PBEsol+DMFT predicts that the (110) surface of Co3Pt2Al [P4/mmm] (7.6 Å film) has a largest lasting moment of a d shell in the paramagnet of 1.875 μB and a largest instantaneous moment of a d shell of 2.005 μB.

PBEsol+DMFT predicts that Hf3NbC2Si2 [P3m1] has a largest lasting moment of a d shell in the paramagnet of 0.132 μB and a largest instantaneous moment of a d shell of 1.696 μB.

PBEsol+DMFT gives GdCrO3 [No. 62] (remark: not the ground state) a largest lasting moment of a d shell in the paramagnet of 2.882 μB and a largest instantaneous moment of a d shell of 3.031 μB.

PBEsol+DMFT gives Fe3Al2Si [P-3m1] a largest lasting moment of a d shell in the paramagnet of 0.325 μB and a largest instantaneous moment of a d shell of 1.639 μB.

PBEsol+DMFT gives Zn3CuO4 [Pm-3m] a largest lasting moment of a d shell in the paramagnet of 0.924 μB and a largest instantaneous moment of a d shell of 0.963 μB.

PBEsol+DMFT gives Ti6Sn2O [No. 164] a largest lasting moment of a d shell in the paramagnet of 0.284 μB, a largest instantaneous moment of a d shell of 1.668 μB and a mass enhancement of the quasiparticles of 1.348.

PBEsol+DMFT gives TiWCr2N2 [No. 99] a largest lasting moment of a d shell in the paramagnet of 0.268 μB and a largest instantaneous moment of a d shell of 1.983 μB.

PBEsol+DMFT predicts that FeAl [Pm-3m] has a largest lasting moment of a d shell in the paramagnet of 0.572 μB and a largest instantaneous moment of a d shell of 1.725 μB.

PBEsol+DMFT gives a (010) slab of W2MoVO8 [No. 65] (6.8 Å film) a largest lasting moment of a d shell in the paramagnet of 2.574 μB and a largest instantaneous moment of a d shell of 2.789 μB.

PBEsol+DMFT predicts that Cr5Fe3 [Cmmm] has a largest lasting moment of a d shell in the paramagnet of 1.845 μB and a largest instantaneous moment of a d shell of 2.385 μB.

PBEsol+DMFT predicts that Mn4N [No. 221] has a largest lasting moment of a d shell in the paramagnet of 2.980 μB and a largest instantaneous moment of a d shell of 3.343 μB.

PBEsol+DMFT gives a neutral native C interstitial (C_{i}) in W2Cr2CN3 [No. 187] (32-atom cell) a largest lasting moment of a d shell in the paramagnet of 0.429 μB and a largest instantaneous moment of a d shell of 1.996 μB.

PBEsol+DMFT gives a neutral missing Ga atom (V_{Ga}) in SrCo2Ga2 [No. 139] (25-atom cell) a largest lasting moment of a d shell in the paramagnet of 0.545 μB and a largest instantaneous moment of a d shell of 1.502 μB.

PBEsol+DMFT gives a Sb-for-As substitution (Sb_{As}) in CaYNi2As2 [No. 164] (25% Sb) a largest lasting moment of a d shell in the paramagnet of 0.091 μB and a largest instantaneous moment of a d shell of 0.957 μB.

PBEsol+DMFT gives a neutral missing Si atom (V_{Si}) in CaCo2SiP [No. 107] (25-atom cell) a largest lasting moment of a d shell in the paramagnet of 0.164 μB and a largest instantaneous moment of a d shell of 1.368 μB.

PBEsol+DMFT predicts that a Ca-for-La substitution (Ca_{La}) in LaRuCo2 [No. 160] (1 in 8) has a largest lasting moment of a d shell in the paramagnet of 0.747 μB and a largest instantaneous moment of a d shell of 1.611 μB.

PBEsol+DMFT predicts that ZrSc2Ir6Co3 [No. 12] has a largest lasting moment of a d shell in the paramagnet of 0.776 μB, a largest instantaneous moment of a d shell of 1.631 μB and a mass enhancement of the quasiparticles of 1.593.

PBEsol+DMFT gives TiCo4Cu [No. 216] a largest lasting moment of a d shell in the paramagnet of 0.466 μB and a largest instantaneous moment of a d shell of 1.622 μB.

PBEsol+DMFT gives the (110) surface of ZrTiAg [P4/nmm] (9.8 Å film) a largest lasting moment of a d shell in the paramagnet of 0.400 μB, a largest instantaneous moment of a d shell of 1.719 μB and a mass enhancement of the quasiparticles of 1.152.

PBEsol+DMFT predicts that VMnFeAl [No. 216] has a largest lasting moment of a d shell in the paramagnet of 0.655 μB and a largest instantaneous moment of a d shell of 1.995 μB.

PBEsol+DMFT predicts that Ag2PbMnCl6 [No. 148] has a largest lasting moment of a d shell in the paramagnet of 4.866 μB and a largest instantaneous moment of a d shell of 4.879 μB.

PBEsol+DMFT gives Be4CoAl [F-43m] a largest lasting moment of a d shell in the paramagnet of 0.051 μB and a largest instantaneous moment of a d shell of 1.295 μB.

PBEsol+DMFT predicts that V2ZrCrN4 [No. 47] has a largest lasting moment of a d shell in the paramagnet of 2.560 μB and a largest instantaneous moment of a d shell of 2.853 μB.

PBEsol+DMFT gives a neutral Mn-on-Rh antisite (Mn_{Rh}) in MnRhAs [No. 186] (36-atom cell) a largest lasting moment of a d shell in the paramagnet of 3.616 μB and a largest instantaneous moment of a d shell of 3.753 μB.

PBEsol+DMFT predicts that a Fe-for-Ti substitution (Fe_{Ti}) in baddeleyite-type TiO2 (1 in 16) has a largest lasting moment of a d shell in the paramagnet of 3.807 μB and a largest instantaneous moment of a d shell of 3.927 μB.

PBEsol+DMFT predicts that VCrFe2 [No. 216] has a largest lasting moment of a d shell in the paramagnet of 1.348 μB and a largest instantaneous moment of a d shell of 2.136 μB.

PBEsol+DMFT predicts that a (110) slab of RuCo2Al [No. 225] (8.2 Å film) has a largest lasting moment of a d shell in the paramagnet of 1.014 μB, a largest instantaneous moment of a d shell of 1.620 μB and a mass enhancement of the quasiparticles of 2.622.

PBEsol+DMFT predicts that a neutral missing Sr atom (V_{Sr}) in SrNbO3 [No. 140] (40-atom cell) has a largest lasting moment of a d shell in the paramagnet of 0.135 μB and a largest instantaneous moment of a d shell of 1.457 μB.

PBEsol+DMFT gives a Cd-for-Mn substitution (Cd_{Mn}) in VMn2Al5 [No. 139] (1 in 8) a largest lasting moment of a d shell in the paramagnet of 2.320 μB and a largest instantaneous moment of a d shell of 2.784 μB.

PBEsol+DMFT predicts that a Si-for-As substitution (Si_{As}) in Hf6MnAs2 [No. 189] (1 in 6) has a largest lasting moment of a d shell in the paramagnet of 0.784 μB and a largest instantaneous moment of a d shell of 2.107 μB.

PBEsol+DMFT predicts that a Cd-for-Cr substitution (Cd_{Cr}) (8-fold site) in Cr4VTe8 [No. 164] (1 in 8) has a largest lasting moment of a d shell in the paramagnet of 3.194 μB and a largest instantaneous moment of a d shell of 3.438 μB.

PBEsol+DMFT gives A15 Mo3Pt [No. 223] a largest lasting moment of a d shell in the paramagnet of 0.141 μB and a largest instantaneous moment of a d shell of 1.778 μB.